Simulation summary

r2SCAN+rVV10 run on Sc₅Ru₄In (101) surface (space group P4/mmm), thickness t = 12.6 Å finished: density of states within about 0.2 eV of the Fermi energy = 0.706 states/eV per atom
DFT-r2SCAN run on HfTa₂C₂ (space group Immm) finished: density of states within about 0.2 eV of the Fermi energy = 0.289 states/eV per atom
DFT-PBEsol run on SrCa₅Zn₄ (space group P4/mmm) finished: density of states within about 0.2 eV of the Fermi energy = 0.803 states/eV per atom
DFT-PBEsol run on PtNi₂Si₄ (112̄0) surface (space group R3̄m), thickness t = 5.5 Å (remark: doubtful) finished: density of states within about 0.2 eV of the Fermi energy = 0.312 states/eV per atom
DFT-PBEsol run on Pt₂Pd₂Ni₅ (space group C2/m) finished: density of states within about 0.2 eV of the Fermi energy = 1.576 states/eV per atom, spin polarization P close to the Fermi level = -65.26 %, largest atomic spin magnetic moment = 0.800 μ_B
DFT-PBEsol run on Sc2S (space group P63/mmc), (10-10) surface, 5.9 Å film finished: density of states within about 0.2 eV of the Fermi energy = 1.240 states/eV per atom
SOGGA run on CuFeSb (space group R3m), (11-20) surface, 4.1 Å film finished: density of states within about 0.2 eV of the Fermi energy = 0.818 states/eV per atom, spin polarization P close to the Fermi level = -26.90 %, largest atomic spin magnetic moment = 3.045 μ_B
HSE12 run on BaCd₂ (110) surface (space group Imma), thickness t = 11.0 Å finished: density of states within about 0.2 eV of the Fermi energy = 0.615 states/eV per atom
BLYP run on zeta-V₄C₃ finished: density of states within about 0.2 eV of the Fermi energy = 0.503 states/eV per atom
DFT (LDA) run on Zr₂Ir (101) surface (space group I4/mcm), thickness t = 10.6 Å finished: density of states within about 0.2 eV of the Fermi energy = 1.111 states/eV per atom
DFT-HSE06 run on Ta₅Ru₆Cu (001) surface (space group Immm), thickness t = 19.7 Å finished: density of states within about 0.2 eV of the Fermi energy = 0.383 states/eV per atom
DFT-r2SCAN run on CoSn₄ (110) surface (space group Ccce), thickness t = 8.2 Å finished: density of states within about 0.2 eV of the Fermi energy = 0.616 states/eV per atom
DFT-PBEsol run on YAgAl₄Ge₂ (112̄0) surface (space group R3̄m), thickness t = 8.4 Å finished: density of states within about 0.2 eV of the Fermi energy = 0.437 states/eV per atom
DFT-r2SCAN run on Cu₂Al, (001)-oriented film, thickness of about 11 Å, with substitution of the outermost Al by In finished: density of states within about 0.2 eV of the Fermi energy = 0.345 states/eV per atom
DFT-r2SCAN run on Sc3HfC2S2 (space group P3m1) finished: density of states within about 0.2 eV of the Fermi energy = 0.257 states/eV per atom
HISS run on InGaAsSb (110) surface (space group P4mm), thickness t = 16.1 Å finished: density of states within about 0.2 eV of the Fermi energy = 0.204 states/eV per atom
r2SCAN+SOC run on Y₂ZrZn₃ (101̄0) surface (space group P3̄m1), thickness t = 4.2 Å finished: density of states within about 0.2 eV of the Fermi energy = 1.126 states/eV per atom
DFT-HSE06 run on Mg8AuAl2 (space group Immm), (001) surface, 7.1 Å film (remark: doubtful) finished: density of states within about 0.2 eV of the Fermi energy = 0.512 states/eV per atom
DFT (LDA) run on Ba2N (space group R-3m), (10-11) surface, 16.8 Å film finished: density of states within about 0.2 eV of the Fermi energy = 0.627 states/eV per atom
PBEsol+SOC run on CoPd, (0001)-oriented film, approximately 8 Å thick, {111} in cubic notation, with platinum replacing the outermost palladium finished: density of states within about 0.2 eV of the Fermi energy = 1.048 states/eV per atom, largest atomic spin magnetic moment = 1.825 μ_B, max. abs. orbital moment on a single atom = 0.104 μ_B
DFT-HSE06 run on HoCuAs₂ (space group P4/nmm) finished: density of states within about 0.2 eV of the Fermi energy = 0.173 states/eV per atom, spin polarization P close to the Fermi level = 4.93 %, largest atomic spin magnetic moment = 4.016 μ_B
DFT-r2SCAN run on Sr3Ni3Ga4 (space group R3m), (11-20) surface, 20.5 Å film finished: density of states within about 0.2 eV of the Fermi energy = 0.516 states/eV per atom
DFT-r2SCAN run on TiNbGe (100) surface (space group I4/mmm), thickness t = 11.2 Å finished: density of states within about 0.2 eV of the Fermi energy = 0.864 states/eV per atom
vdW-DF3-opt1 run on Zr2PtGe (space group P21/m), (100) surface, 10.2 Å film finished: density of states within about 0.2 eV of the Fermi energy = 0.731 states/eV per atom
DFT-r2SCAN run on Li₃TbBi₂ (space group P3̄m1) finished: density of states within about 0.2 eV of the Fermi energy = 0.745 states/eV per atom, spin polarization P close to the Fermi level = -95.08 %, largest atomic spin magnetic moment = 5.943 μ_B
DFT-HSE06 run on Au₂Sb (112̄0) surface (space group P6₃/mmc), thickness t = 8.3 Å (remark: doubtful) finished: density of states within about 0.2 eV of the Fermi energy = 0.419 states/eV per atom
DFT-PBEsol run on RhCu₈ (110) surface (space group I4/mmm), thickness t = 21.5 Å finished: density of states within about 0.2 eV of the Fermi energy = 0.474 states/eV per atom
HISS run on RuNi3Cu2 (space group P3m1), (11-20) surface, 7.6 Å film finished: density of states within about 0.2 eV of the Fermi energy = 0.315 states/eV per atom, spin polarization P close to the Fermi level = -9.44 %, largest atomic spin magnetic moment = 1.726 μ_B
DFT-HSE06 run on Ti₈In (001) surface (space group I4/mmm), thickness t = 7.8 Å finished: density of states within about 0.2 eV of the Fermi energy = 0.716 states/eV per atom
DFT-HSE06 run on IrCo2Ni (space group P-6m2), (11-20) surface, 5.2 Å film finished: density of states within about 0.2 eV of the Fermi energy = 0.287 states/eV per atom, spin polarization P close to the Fermi level = 11.48 %, largest atomic spin magnetic moment = 2.264 μ_B
DFT-PBEsol run on ZrMnPt₂ (100) surface (space group I4/mmm), thickness t = 10.0 Å finished: density of states within about 0.2 eV of the Fermi energy = 0.818 states/eV per atom, spin polarization P close to the Fermi level = -33.52 %, largest atomic spin magnetic moment = 4.174 μ_B
SOGGA run on U₂Fe₂Sn (space group P4/mbm) finished: density of states within about 0.2 eV of the Fermi energy = 0.820 states/eV per atom